DFT results

1. K2ReF6 (P-3m1): r2SCAN meta-GGA magnitude of the Re spin magnetic moment with spin-orbit coupling 1.44 μB
2. CaLa2Ag3 (P4/mmm): r2SCAN meta-GGA modulus of rigidity 18.0 GPa, E 47.9 GPa, Poisson's ratio ν 0.33, D_calc 6.61 g cm⁻³, bulk modulus −V(∂P/∂V) 46.8 GPa, universal anisotropy index A^U 0.42
3. GdSiBr (P-3m1, No. 164): r2SCAN+rVV10 calculated band gap Eg 0.00 eV
4. beta-NaAlO2: GW (G0W0 from r2SCAN) calculated band gap Eg 7.38 eV
5. CrPSe4 (P-1): r2SCAN+rVV10 elastic stiffness C11 111 GPa, elastic stiffness C12 11.3 GPa, elastic stiffness C13 7.4 GPa, elastic stiffness C22 25.4 GPa, elastic stiffness C23 8.5 GPa, elastic stiffness C33 25.6 GPa
6. YRhAs (P-62m, No. 189): r2SCAN meta-GGA ε″ (interband, 0.5 eV) 33, ε″ (interband, 0.75 eV) 20, ε″ (interband, 1 eV) 9.9, ε″ (interband, 1.25 eV) 10, ε″ (interband, 1.5 eV) 14, ε″ (interband, 2 eV) 13
7. Rb2Ba6Sb5HO (I4/mcm): r2SCAN+rVV10 n(Rb 4p) per atom summed over filled states 6.0, Rb 4p-band center vs. VBM (occupied states) -11.93 eV, n(Ba 5p) per atom summed over filled states 5.9, Ba 5p-band center vs. VBM (occupied states) -13.43 eV, n(Sb 5s) per atom summed over filled states 1.8, Sb 5s-band center vs. VBM (occupied states) -8.19 eV
8. ScOF (P21/c, No. 14): r2SCAN meta-GGA electron effective mass mn* (density of states) 13 m_e, effective conduction band density of states (300 K) 1.1e+21 cm^-3, gap to the next-higher conduction band 0.00 eV, hole effective mass 3.1 m_e, density-of-states mass md* for holes 10 m_e, effective DOS Nv (T = 300 K) 8.4e+20 cm^-3
9. CsPm(SO4)2 (P-3, No. 147): HSE06 hybrid DFT (remark: 4f levels left out) calculated band gap Eg 7.29 eV
10. SrAg2GaF8 (P2/m, No. 10): r2SCAN meta-GGA effective DOS Nv (T = 300 K) 3.5e+20 cm^-3, VB1–VB2 splitting in the spin channel of the VBM 0.25 eV, magnitude of the VBM offset between spin channels 0.27 eV
11. LiPtH2F8 (P-1): r2SCAN+rVV10 energy above the hull (EAH) 27 meV per atom, E_coh per atom 3.43 eV atom⁻¹, D_calc 4.54 g cm⁻³, formation energy E_f calculated with spin–orbit coupling (SOC) -1.820 eV atom⁻¹
12. ZnIn5 (Cmmm): r2SCAN meta-GGA D_calc 7.18 g cm⁻³